Simulation summary

PBEsol gives BaSrBiSbO6 (Cm) a calculated band gap of 1.9 eV.